| compound | system | theory | remark | result |
|---|---|---|---|---|
| gaseous P(O)H | name: hydridooxophosphorus | binary-encounter-Bethe (BEB) theory on Hartree-Fock orbitals with an ωB97M-V threshold | not checked against measurements | total ionisation cross section σ_ion for 100 eV electrons 4.74 Å²; total ionisation cross section σ_ion for 200 eV electrons 3.82 Å²; total ionisation cross section σ_ion for 500 eV electrons 2.27 Å²; total ionisation cross section σ_ion for 1000 eV electrons 1.38 Å² |
| elementary step acac* + N2H4* -> Hacac* + NH2NH* on the Cu(111) surface | Hacac: acetylacetone (enol), acac: acetylacetonate | rev-vdW-DF2 | - | r(N···H) of the scissile bond in the transition structure 1.96 angstrom; length of the forming O-H bond in the transition state 1.01 angstrom; abs(ν_imag) at the TS, rigid slab 102 cm^-1; net Bader charge on the adsorbate in the activated complex -0.41 e; ZPE correction to Ea,fwd -0.04 eV |